Calculated properties

With PBEsol, we obtain for a single Co adatom on a pseudomorphic Co monolayer on Cu(100) (remark: not checked against measurements; the added element's arrangement is assumed) a hopping diffusion barrier in the easiest direction of 0.841 eV and a barrier for exchange with a surface atom of 0.477 eV.